Crystal  Case  Functional  Remark  Reaction energy before product desorption, relative to the separated reactants [eV]
clean Ru(0001) surface  reaction [C5H9O2]* + Hf(NMe2)4 → NMe2* + [C5H9O2]Hf(NMe2)3* (Hf(NMe2)4 = tetrakis(dimethylamido)hafnium) at a full inhibitor layer of pivalic acid (bound by tBuCOOH → C5H9O2* + ½ H2; 3.8 per nm²), less one molecule per cell,, 1.57 nm² surface unit cell  r2SCAN+rVV10  not checked against measurements; a chelated product may be lower; a product has no bond to the surface, and might desorb  -0.77